DFT results

* PtAsP [P213]: r2SCAN+rVV10 density 9.99 g/cm³, energy above competing phases 17 meV/atom, cohesive energy 4.92 eV/atom